First-principles data

formula & symmetry & method & ρ(300 K) [μΩ-cm] \\
\hline
HfMoN2 & P-6 & DFT-r2SCAN & 44.2 \\